PbGe2SiO8 [P3] | SevenNet-l3i5 (machine-learned potential) (remark: without LO-TO splitting) | highest-frequency Γ mode without LO–TO splitting 1060 1/cm
Na2H2PCl [Pm] | PBE+D3(BJ) (remark: doubtful) | N(E) within ~0.2 eV of EF 0.072 states/eV per atom